## Sc$_3$BiSe$_4$S$_2$ [P2$_1$/m, No. 11]
r2SCAN results
hole conductivity effective mass (directional harmonic mean): 0.710 m_e
ΔH$_{mix}$ relative to Sc$_3$BiS$_6$ (P21/m) and Sc$_3$BiSe$_6$ (P21/m): 9.729 meV per atom